Simulation summary

| Compound | Space group | Case | Method | Remark | Result |
|---|---|---|---|---|---|
| Na2Bi2O2SSe | P4mm | +0.75% uniaxial strain along [001] | OFR2 | - | ΔE vs. the undeformed cell 0.098 meV per atom; uniaxial stress (tension positive) 0.562 GPa |
| Ga₃AlAs₂Sb₂ | R3m | uniaxial strain ε = +2% along [11̄00] | LDA | - | ΔE vs. the undeformed cell 2.535 meV per atom; uniaxial stress (tension positive) 1.727 GPa |
| SrMg₂Ti₂O₇ | Imm2 | uniaxial strain ε = -1% along [100] | r2SCAN | - | ΔE vs. the undeformed cell 0.842 meV per atom; uniaxial stress (tension positive) -2.423 GPa |
| Ti₂FeIr₂PdAl₂ | P4̄m2 | biaxial ε_∥ = +2%, (001) plane | SevenNet-l3i5 (machine-learned potential) | - | ΔE vs. the undeformed cell 3.622 meV per atom; mean in-plane normal stress in the tension-positive convention 2.333 GPa |
| NaCaLaBr₆ | P3 | biaxial ε_∥ = -1.5%, (112̄0) plane | r2SCAN | - | ΔE vs. the undeformed cell 2.037 meV per atom; mean in-plane normal stress in the tension-positive convention -0.769 GPa |
| Y₂BiO₂ | I4/mmm | ε = +4.5% along [100], all other strain components zero | HISS | doubtful | ΔE vs. the undeformed cell 16.92 meV per atom |
| Mg₂ZnO₃ | I4/mmm | uniaxial strain ε = -1.2% along [110] | PBEsol | - | ΔE vs. the undeformed cell 1.039 meV per atom; uniaxial stress (tension positive) -2.783 GPa |
| WSe₃ | Pm3̄m | biaxial ε_∥ = +2.4%, (001) plane | SOGGA11 | doubtful | ΔE vs. the undeformed cell 17.22 meV per atom |
| La₄S₂TeSeH₄ | C2/m | +1.5% biaxial strain parallel to (010), zero out-of-plane strain | PBEsol | - | ΔE vs. the undeformed cell 4.719 meV per atom; mean in-plane normal stress in the tension-positive convention 2.584 GPa |
| ordered Hf₀.₅Ti₀.₅O₂ | I4₁md | uniaxial strain ε = +2.4% along [001] | PBEsol | - | ΔE vs. the undeformed cell 7.576 meV per atom; uniaxial stress (tension positive) 8.751 GPa |
| CuAgAl2C2O2Cl8 | P1 | -1.5% uniaxial strain along [010] | rVV10 | - | ΔE vs. the undeformed cell 0.510 meV per atom; uniaxial stress (tension positive) -0.470 GPa |
| Zn₂Ga₂O₅ | R3m | +3% biaxial strain parallel to (101̄0), zero out-of-plane strain | HSE06 | doubtful: two programs disagree under PBEsol | ΔE vs. the undeformed cell 22.63 meV per atom |